Within HSE06, a substitutional Sr impurity at the Pa site in PaP2 (protactinium diphosphide) in P4/nmm (on 1 of 8 sublattice sites) (remark: doubtful) is found to have a mean density of states in a window of roughly ±0.4 eV centred on E_F of 0.322 states/eV per atom.

Within optB88-vdW, CsCl-type PdIn is found to have a volume per atom of 18 A^3/atom.

Within PET-OMat-S (machine-learned potential), a neutral Mg antisite on the Ni site in MgLaNi4 in F-43m (supercell size: 24 atoms, reference: pure elements) is found to have a ΔE_f of 0.6 eV.

a NbRu2Fe(110) slab in P4/mmm (slab thickness = 4.4 Å) was studied in GGA-PBEsol, where its mean density of states in a window of roughly ±0.2 eV centred on E_F equals 1.208 states/eV per atom, its electron spin polarization in an energy window around E_F equals 3.79 % and its maximum local spin moment equals 2.902 μ_B.

Within r²SCAN, Ba2SrZn3O6 in C2 is found to have a K_0 of 95 GPa.

Within HSE06, a neutral Sn antisite on the P site in Sr4SnP in P4/mmm (supercell size: 24 atoms, reference: pure elements) (remark: doubtful: it includes the strain energy of another functional's geometry) is found to have a ΔE_f of 1.0 eV.

an ErPdAsP(100) slab in P4/nmm (slab thickness = 5.8 Å) was studied in MACE-MPA-0 (machine-learned potential), where its specific surface energy equals 1.2 J/m^2.

A substitutional Y impurity at the La site in La2RuNi3 in R-3m (on 1 of 8 sublattice sites) was studied in r²SCAN, where its energy of substitution equals -0.2 eV.

Within HISS+SOC, the (10-11) surface of hexagonal La2O3 in P-3m1 (8.9 Å film) is found to have an electron affinity of 0.8 eV. Measurements on La2O3 (P-3m1) find an electron affinity of 1.9 eV.

A substitutional Mo impurity at the Nb site in Ta2NbSb in P4_2/mmc (on 1 of 8 sublattice sites) was studied in OFR2, where its mean density of states in a window of roughly ±0.4 eV centred on E_F equals 0.475 states/eV per atom.

The neutral Zn vacancy in BaZn2AlGe in I4mm (25 atoms/cell) was studied in GGA-PBEsol, where its mean density of states in a window of roughly ±0.4 eV centred on E_F equals 0.351 states/eV per atom.

Within r2SCAN+SOC, Zr4GaGeC2 in P-6m2 is found to have a mean density of states in a window of roughly ±0.4 eV centred on E_F of 0.324 states/eV per atom.